| Crystal | Symmetry | Functional | Remark | Alloy formation enthalpy from the Pm-3m parent compounds BaZrO3 and SrZrO3 [meV/atom] |
|---|---|---|---|---|
| cubic ordered Ba0.25Sr0.75ZrO3 | #229 | SevenNet-0+D3(BJ) (machine-learned potential) | doubtful: the cell and its end members may not have kept one structure | 0.185 |